{"formula": "orthorhombic Na2GeCl4", "sg": "Cmmm, no. 65", "xc": "HSE06 hybrid DFT", "volume [Å³/atom]": 26.1}
{"formula": "CdGaSbSe", "sg": "R3m", "case": "-1% biaxial strain in the (0001) plane", "xc": "HSE06 hybrid DFT", "volume [Å³/atom]": 28.5}